First-principles data

With DFT (r2SCAN), we obtain for Sn2SiGe3Se12 [P1] an energy of mixing from SnGe2Se6 and SnSi2Se6 in the C2/c structure of -0.384 meV/atom.